1. Mg$_{2}$Cd$_{3}$Se$_{2}$Te$_{3}$ in #44, neutral Cd vacancy (site 1 of 3), 30-atom host supercell: r2SCAN+D3(BJ) (remark: doubtful: the moment doesn't fit the electron count, so bands are partly filled on this k-mesh) total spin magnetic moment of the cell 1.478 μ_B, largest atomic spin magnetic moment 0.291 μ_B
2. alpha-manganese(II) molybdate, Al substitutional on Mn (site 2 of 2), with 25% aluminum: PBEsol+U (remark: not the ground state) total spin magnetic moment of the cell 16 μ_B, largest atomic spin magnetic moment 4.606 μ_B
3. Ti$_{2}$W$_{3}$C$_{2}$N$_{3}$ in #156, neutral W vacancy (site 2 of 3), 40-atom host supercell: HSE06 (remark: doubtful) total spin magnetic moment of the cell 2.665 μ_B
4. thortveitite-type YPS, Ba substitutional on Y, sublattice concentration 1/6: PBEsol total spin magnetic moment of the cell 0.986 μ_B, largest atomic spin magnetic moment 0.123 μ_B
5. lutetium disilicate in #12, Au substitutional on Si, sublattice concentration 1/6: OFR2 total spin magnetic moment of the cell 1 μ_B, largest atomic spin magnetic moment 0.431 μ_B
6. tetragonal barium dioxide in #139, Sc substitutional on Ba, with 12.5% scandium: r2SCAN+D3(BJ) total spin magnetic moment of the cell 1 μ_B, largest atomic spin magnetic moment 0.663 μ_B
7. CsRbNa$_{2}$Se$_{2}$ in #99, Pb substitutional on Na, sublattice concentration 1/8: LDA total spin magnetic moment of the cell 0.924 μ_B, largest atomic spin magnetic moment 0.321 μ_B
8. Fr$_{2}$MoAgBr$_{6}$ in #225, Rb substitutional on Fr, sublattice concentration 1/8: PBEsol total spin magnetic moment of the cell 12 μ_B, largest atomic spin magnetic moment 2.398 μ_B